Simulation summary

We ran PBEsol on PaCl4 in I41/amd and found that its net spin moment is 0.20 Bohr magnetons per atom.
When ordered Si₀.₁₈₇₅Ge₀.₈₁₂₅ in P3m1 is calculated with GFN1-xTB (tight binding), the wavenumber of the lowest-lying optical phonon at the Brillouin zone centre (negative if imaginary) is 28.39 cm-1.
We ran r²SCAN on K6ZnSe4 in P63mc (at 0.5 GPa) and found that its effective mass of electrons is 0.33 m_0.
When Ga₂Cu₂S₃Se in C2 is calculated with PBEsol, the E_form is -0.57 eV/atom.
When Al₄P₂AsSb in Pmm2 ((010)-plane biaxial strain: -2%) is calculated with PBEsol (remark: doubtful: the gap is so narrow that the bands may be inverted), the effective mass of electrons is 0.28 m_0.
We ran LDA on a two-dimensional structure of AlCuPBr (under an in-plane biaxial strain of +0.5%) and found that its density of states N(E) averaged over approximately EF ± 0.2 eV is 0.585 states/eV per atom, its strain energy per atom is -0.134 meV per atom and its average in-plane stress σ2D (+ tensile, − compressive) is 0.202 N/m.
When a two-dimensional structure of ordered Hg₀.₅Zn₀.₅Cl₂ (in-plane uniaxial ε = +0.75%, ⊥ shortest lattice translation) is calculated with PBE, the in-plane transverse strain is -1.085 %.
We ran SevenNet-0 (machine-learned potential) on Al₃Mo₄Sc₂C₃ in Cmcm ((001)-plane biaxial strain: -1.6%) and found that its cell volume per atom is 14.2 A^3/atom.